First-principles data

| Compound | Space group | System | Method | Remark | Result |
|---|---|---|---|---|---|
| In3Se2S2 | R3m | - | HSE06 hybrid DFT | - | density of states within about 0.4 eV of the Fermi level 0.290 states/eV per atom |
| Sc2SnO2(100) surface | I4/mmm | slab thickness = 7.1 Å | SG4 | - | surface energy 0.84 J/m² |
| Hf4S3Se3Te2 | P1 | - | rev-vdW-DF2 | - | density of states within about 0.4 eV of the Fermi level 0.171 states/eV per atom |
| ordered W0.25Mo0.75S0.25Te1.75 | P1 | Sb(Te) center (site 7 of 7), 1 of 28 replaced | r2SCAN+rVV10 | - | lattice constant a 3.495 Å; lattice constant b 6.034 Å; lattice constant c 14.48 Å; mean distance from the doped site to its 3 nearest neighbours 2.757 Å; change in volume per atom -0.436 % |
| Ta2NbVO10 | Amm2 | neutral V interstitial, 28-atom cell | r2SCAN meta-GGA | - | net spin moment of the cell 5 μB; largest spin moment on one atom 1.589 μB |
| dicopper tin trisulfide (Cu2SnS3) | - | (010) surface slab, around 11 Å in thickness, indices relative to the ordered structure's axes | HSE06 hybrid DFT | - | ionization potential 5.35 eV |
| YCu3Al2 | P6/mmm | neutral v(Cu) center, 36 atoms per supercell | DFT-LDA | - | density of states within about 0.4 eV of the Fermi level 0.487 states/eV per atom |
| SrSn2Se3 | Pmc21 | - | PET-OMAD-S (machine-learned potential) | - | shear modulus (Hill average) 20.12 GPa; Young's modulus (Hill average) 51.42 GPa; Poisson's ratio (Hill average) 0.278; longitudinal speed of sound in a polycrystal 3.385 km/s; transverse speed of sound in a polycrystal 1.877 km/s; elastic Debye temperature 206.9 K |
| La3Pt3Ge | P-1 | neutral La vacancy (15-fold site), 28-atom cell, from the pure elements | HSE06 hybrid DFT | doubtful: it includes the strain energy of another functional's geometry | defect formation energy 3.80 eV |
| NbMoSi | Pnma | - | HSE12s | - | theoretical band gap 0.00 eV |
| BaPd6Sb4 | P-6m2 | Sn(Sb) center (9-fold site), 1 of 12 replaced | r2SCAN+rVV10 | - | substitution energy -0.16 eV |
| PdAg4Sn | C2/m | (010) surface, 4.3 Å film | HSE06 hybrid DFT | - | theoretical band gap 0.00 eV |
| Sn2Ge2Si3 | P1 | As(Si) center (site 5 of 6), 1 of 12 replaced | GAM | doubtful: it includes the strain energy of another functional's geometry | substitution energy 0.34 eV |
| InAl2Sb3 | Cc | Pb(In) center, 1 of 6 replaced | optB86b-vdW | - | theoretical widest gap near the Fermi level 0.232 eV; theoretical gap between filled and empty levels 0.000 eV |
| Ba2CuAuAs2 | C2/m | - | r2SCAN meta-GGA | - | energy of formation -1.00 eV per atom |
| Sc2Ir3Ga | P-3m1 | Sn(Ga) center, 1 of 6 replaced | r2SCAN meta-GGA | - | lattice constant a 4.459 Å; lattice constant c 10.94 Å; mean distance from the doped site to its 8 nearest neighbours 2.767 Å; change in volume per atom 1.191 % |
| FeIr4Zn | - | (110) surface slab, t ≈ 8 Å, outermost Fe atoms replaced with Os | DFT-LDA | - | density of states within about 0.2 eV of the Fermi level 1.117 states/eV per atom; spin polarisation near the Fermi level -4.24 %; largest spin moment on one atom 1.709 μB |
| SrCa2Zn2 | - | (100) surface slab, film thickness ~9 Å, plane indexed on the ordered lattice, Ba replacing the outermost Ca atoms | HSE06 hybrid DFT | doubtful | density of states within about 0.2 eV of the Fermi level 0.762 states/eV per atom |
| Mg2TiGa | P4/mmm | Ta(Ti) center, 1 of 8 replaced | HSE06 hybrid DFT | - | density of states within about 0.4 eV of the Fermi level 0.408 states/eV per atom |
| CeS2 | P4/nmm | (100) surface, 4.0 Å film | HSE06 hybrid DFT | - | theoretical band gap 2.26 eV |
| Cs2AgCoI4Cl2 | C2/m | - | DFT (PBEsol) | - | energy of mixing from Cs2AgCoCl6 and Cs2AgCoI6 in the P-3m1 structure 4.536 meV/atom |
| SnTeS4 | Pmn2_1 | - | r2SCAN+D3(BJ) | doubtful | mean electron mass 0.25 electron masses |
| TaNbO5 | P2/m | neutral Ta(Nb) center, 28 atoms per supercell | DFT-LDA | - | theoretical widest gap near the Fermi level 1.910 eV; theoretical gap between filled and empty levels 1.910 eV |
| MgLa2P2 | P4/mbm | - | DFT (PBEsol) | - | bulk modulus 73 GPa |